Simulation summary

[HSE06] gallium mononitride, (Be_{Ga}–V_{Ga}) defect complex, charge -2, spin 1, about C1 symmetry, nucleus: Ga with 4 N at 1.93 to 1.97 Å, 1.93 Å from the atom with the most spin (remark: the isotropic part lacks core polarization): isotropic ⁶⁹Ga hyperfine coupling a = -58.3 MHz, axial ⁶⁹Ga hyperfine coupling b (A∥ = a + 2b) = 2.08 MHz